Within r2SCAN, a silicon vacancy close to the Si(001)/Si₄O₅N₂ interface (3.4 Å from interface 1 into the Si, bonded to 4 Si atoms) (remark: one site in one model; one charge is only metastable; a nearby site is lower; a lower state of another sort isn't counted; the same calculation in HSE06 missed its lab check) is found to have an E(+2/+1) − EV, with EV of Si of -0.25 eV.
The sulfur–gold complex (S_Si–Au_Si) in diamond cubic Si in Fd3̄m, no. 227 (charge 0, spin 1/2, about Cs symmetry, nucleus: Si with 3 Si at 2.32 to 2.34 Å and 1 Au at 2.35 Å, 2.35 Å from the atom with the most spin) was studied in r2SCAN on HSE06 geometries (remark: the isotropic part lacks core polarization), where its Si-29 contact hyperfine constant equals 22.7 MHz and its b(²⁹Si) (A∥ = a + 2b) equals 0.81 MHz.
O interstitial near the amorphous HfO₂/amorphous Al₂O₃ interface (0.9 Å from interface 2 on the amorphous Al₂O₃ side, bonded to 2 O when charged +2 and to 2 Al + 2 Hf when charged -2, EF at the valence-band top of amorphous HfO₂, relative to molecular O₂) was studied in HSE06 (remark: one site in one model; includes a wider rearrangement of the stack; the defect moves or rebonds away from this site; not converged with the cell's size; not checked against measurements), where its defect formation energy E_f for q = -1 equals 3.05 eV.
Within LAK on r2SCAN geometries, an O atom (bonded to 3 Ga; 2.86 Å from the defect) at an O vacancy holding two H (charge 0; as two H on metals; the missing O was bonded to 3 Ga; nearest metals Ga at 1.8 Å, Ga at 1.9 Å, Ga at 2.0 Å, Ga at 2.8 Å and Ga at 3.2 Å) in glassy Ga₂O₃ (remark: such values missed their lab check; a learned potential made the glass) is found to have a ¹⁷O quadrupolar coupling constant C_Q of 6.32 MHz.
an unsupported ultrathin film of rutile-phase GeO₂ (P42/mnm) consisting of 6 cation planes parallel to (110) (2×1 lateral cell (36 Å²), no adsorbates, 2 substitutional Y at Ge sites and 1 V_O, dopants in the subsurface cation layer) was studied in r2SCAN+rVV10 (remark: not checked against measurements; the k-mesh can miss a band edge), where its ionization energy of the surface near the dopants equals 7.70 eV, its ionisation potential of the surface furthest from the dopants equals 8.17 eV, its electron affinity of the surface near the dopants equals 5.75 eV, its electron affinity of the far surface equals 6.21 eV and its calculated band gap Eg (counting any surface states) equals 1.9 eV.
Al(CH₃)₃Cl(ads) → Al(CH₃)₃(ads) + Cl(ads) on the Ru(0001) surface was studied in harmonic transition-state theory on r2SCAN+rVV10//rev-vdW-DF2 (remark: the same calculation in rev-vdW-DF2 missed its lab check on barriers; only an estimate, as no saddle converged), where its log10 kb (s⁻¹ per site, unit coverages) at 300 °C equals 11.8.
Within LC-ωPBE-D3(BJ)/SMD//B3LYP-D4, aqueous Si-N scission with H₃PO₄ as the etching species (SiF₃-NHSi(CH₃)₃ cluster for SiCN) (3 additional explicit water molecules, 1 M etchant, associative mechanism) (remark: this method missed its lab check; rough, as its top isn't a saddle; ωB97M-V's Si-N barriers are far below those from measured etch rates) is found to have a ΔG‡(25 °C, largest rise from reactants or any earlier minimum) of 70.2 kJ/mol and a log10 of the per-bond transition state theory rate in s⁻¹ at 25 °C in 1 M etchant of 0.5.
Within HSE06 ΔSCF on r2SCAN+rVV10 geometries, a C atom (bonded to 3 H and N; C-N 1.46 Å) of intact adsorbed Zr(NMe2)4 on clean monoclinic HfO₂(1̄11) surface (adsorbate coverage of 0.76 per nm²) (remark: its lab check passed, but had no case like this) is found to have a C 1s core ionization energy (relative to the vacuum level of the surface with no adsorbate, calibrated using one experimental peak) of 290.90 eV.
Within LDA, a CuInP2S6-type monolayer of CuGaP2S6 in its polar form (the polar form is taken with its dipole pointing up, in an applied vertical field D/ε0, positive upward, atoms held fixed, steps are vacuum above minus below, without the applied field's own drop) (remark: not checked against measurements) is found to have an electrostatic potential step Δφ at -2 V/nm of -589.0 mV, an electrostatic potential step Δφ at -1 V/nm of -77.3 mV, an electrostatic potential step Δφ at -0.4 V/nm of 229.7 mV, an electrostatic potential step Δφ at 0 V/nm of 434.3 mV, an electrostatic potential step Δφ at 0.4 V/nm of 638.9 mV and an electrostatic potential step Δφ at 1 V/nm of 945.8 mV.
Within PBEsol ΔSCF on r2SCAN geometries, interstitial rhodium in wurtzite GaN (charge +3, atom: Rh with 6 N at 2.15 to 2.21 Å and 6 Ga at 2.32 to 2.76 Å, part of the defect) (remark: such values missed their lab check, which had only other elements; less sure, as charge may have moved towards the hole) is found to have a Rh 3d BE shift referenced to the Rh_i defect with charge -1 of 4.92 eV.
Within LAK on r2SCAN geometries, an O atom (bonded to 3 Ga; 2.50 Å from the defect) at an O vacancy holding one H (charge +1; as H on metal; the missing O was bonded to 2 Ga and 1 Zn; nearest metals Ga at 1.7 Å, Zn at 2.2 Å, Ga at 2.2 Å, Zn at 2.8 Å and Ga at 3.2 Å) in In-Ga-Zn oxide (amorphous, 2:3:1 metal atomic ratio) (remark: such values missed their lab check; a learned potential made the glass; includes a lasting rearrangement of the glass) is found to have a ¹⁷O quadrupolar coupling constant C_Q of 5.91 MHz.
a single O adatom on the uncovered wurtzite ZnO(101̄0) surface was studied in transition-state theory on PBEsol with r2SCAN+rVV10's prefactor (remark: the same calculation in r2SCAN+rVV10 missed its lab check on barriers; the search for paths was incomplete; a saddle lies slightly off the traced path; assumes that the spin changes freely along the path; the prefactor is assumed, and may be tenfold off), where its hopping rate per path in the easiest direction at 25 °C equals 0.42 s⁻¹, its hopping rate per path in the easiest direction at 100 °C equals 270 s⁻¹, its hopping rate per path in the easiest direction at 250 °C equals 450000 s⁻¹ and its hopping rate per path in the easiest direction at 400 °C equals 2.8e+07 s⁻¹.
An ordered monolayer of the phosphonic acid C12H11O3P (R-PO(OH)2 → RPO3H* + H*, R = biphenyl-4-yl, H* on a surface anion) on bare AlN(10-10) (2.59 molecules per nm², 2 per cell) was studied in r2SCAN+rVV10 on rev-vdW-DF2 geometries (remark: not checked against measurements; protons moved, so the layer isn't quite the equation's product), where its SAM formation energy per molecule vs the unfunctionalized surface and gas-phase precursor (negative if exothermic) equals -7.35 eV.
The reaction Zr* + 4 F* + 4 HI(g) → Zr vacancy + ZrI4(g) + 4 HF(g) at a top Zr atom (originally bonded to 6 F) on amorphous-state ZrF₄ (1.39 nm² supercell) was studied in RPBE//r2SCAN+rVV10 (remark: r2SCAN+rVV10 missed its lab check on which materials etch; one site of one small amorphous model), where its total reaction energy per atom removed equals 2.73 eV.
Within TASK on r2SCAN geometries, BP (F-43m) at 6.25% Ge occupancy of the P site (2.7×10²¹ Ge atoms per cm³) (periodic charge-neutral doping, pristine r2SCAN lattice constants, SOC not included) (remark: not checked against measurements) is found to have a Fermi-surface band velocity as a fraction of the undoped band's, corrected for folding by the dopant superlattice of 0.98, a band-unfolding weight on the Fermi surface of 78 %, a site-projected band weight on Ge (Fermi surface) of 11 % and a projection of the pristine host band onto the atom the dopant replaces, at the Fermi surface of 3.7 %.
Within HSE06, a Ga dangling bond (backed by three N) with added NH2 near the interface of Si3N4 on the polar faces of GaN (0.6 Å into the GaN from interface 1, the Ga face, (0001), of GaN against Si3N4) (remark: one site in one model; its depth differs with its charge) is found to have a M_tot (spin) for charge state 0 of 0.00 Bohr magnetons.